amorphous InGaZnO4 of low density (4.75 g/cm³), Ga atom (bonded to 4 O; 1.93 Å from the defect) at an O vacancy holding one H (charge +1; as H on metal; the missing O was bonded to 2 In and 1 Ga; nearest metals Ga at 1.9 Å, In at 2.4 Å, In at 2.9 Å, Zn at 3.3 Å and Zn at 4.0 Å)
functional: r2SCAN meta-GGA
remark: such values missed their lab check; a learned potential made the glass
⁷¹Ga quadrupole coupling C_Q (eQV_zz/h): 20.5 MHz
quadrupolar asymmetry parameter η$_{Q}$: 0.36

dehydrated amorphous SiO$_{2}$ surface exposing strained silicon atoms and bearing 1.4 free OH groups per square nanometer, O atom (bonded to C, and to Si of the surface) of intact adsorbed acetic acid, 0.69 nm⁻² coverage
functional: PBEsol ΔSCF on r2SCAN+rVV10 geometries
remark: its lab check passed, but had no case like this; one small patch, and a learned potential made the glass; the surface is metastable, as it has a lower form; at best metastable, as a reacted form is lower
O 1s XPS peak position on a binding-energy scale zeroed at the adsorbate-free surface's vacuum level and calibrated with one measured line: 540.05 eV
oxygen 1s core-electron binding energy shift (ΔCEBE) from the same level in the substrate: 1.88 eV

Mo(110) (clean surface), reaction Mo(NtBu)2(NMe2)2 → Mo(NtBu)(NMe2)2* + NtBu* (Mo(NtBu)2(NMe2)2 = bis(tert-butylimido)bis(dimethylamido)molybdenum) at a full inhibitor layer of bis(dimethylamino)dimethylsilane (bound by SiMe2(NMe2)2 → SiC6H17N2* + ½ H2; 2.0 per nm²), less one molecule per cell,, 1.54 nm² supercell, gas pressure 10 Pa
functional: transition-state theory on rev-vdW-DF2//r2SCAN+rVV10
remark: not checked against measurements; an unconfirmed saddle; the inhibitors move aside, over an unknown barrier; the product can fall back, so it assumes a further step that takes 1 s; with estimated vibrations
log10 of the net rate per site in s⁻¹ at 150 °C, ignoring competing reactions: 0.2
log10 of the net rate per site in s⁻¹ at 250 °C, ignoring competing reactions: -3.6
log10 of the net rate per site in s⁻¹ at 350 °C, ignoring competing reactions: -6.1

atomic bromine adsorbed on the clean (110) facet of W, adsorbate density 0.88 nm^-2
functional: rev-vdW-DF2
closest bonding distance of adsorbate Br to surface W: 2.64 Å

AlN (space group P63mc), cleavage through a sheet of interstitial He in the (10-10) plane, wurtzite structure, 1.62 He per nm² or 1 per 4 primitive cells of the plane, neutral cell, cut between atomic planes 1.79 Å apart, with Al and N outermost on both sides, with He on the relaxed surface after cleaving
functional: r2SCAN meta-GGA
remark: may depend on the slab's thickness; may be a surface state
ionisation potential of the surface with He (vacuum level minus highest occupied level): 5.93 eV

aqueous ligand substitution [CdCl$_{2}$(H$_{2}$O)$_{4}$] + Cl⁻ → [CdCl$_{3}$(H$_{2}$O)$_{3}$]⁻ + H$_{2}$O
functional: LC-ωPBE-D3(BJ)/SMD//B3LYP-D4 with no outer waters
remark: the same calculation in ωB97M-V/SMD missed its lab check; the method's mean absolute error on like measurements is 8.8 log units
common logarithm of the equilibrium binding constant at 25 °C: 6.2

baddeleyite (ZrO$_{2}$), V$_\text{O}$-H$_\text{i}$ pair, charge -2, spin 1/2, on the O site with 4 Zr at a mean 2.21 Å, about C1 symmetry, nucleus: Zr with 6 O at 2.11 to 2.29 Å, with the most spin
functional: HSE06 hybrid DFT
remark: hardly checked against measurements for such a metal; the orbital term is left out, and may be large; the isotropic part lacks core polarization
⁹¹Zr dipolar hyperfine term T (A∥ = a$_{iso}$ + 2T): 7.68 MHz

the 180° domain wall on (100) in tetragonal PbTi0.500Hf0.500O3, one random arrangement of 180 sites
functional: HSE06 on r2SCAN+rVV10 geometries
remark: not checked against measurements; may not be converged with the cell's length
average domain wall migration barrier per unit area for a one-step advance of a flat wall: 20 mJ/m²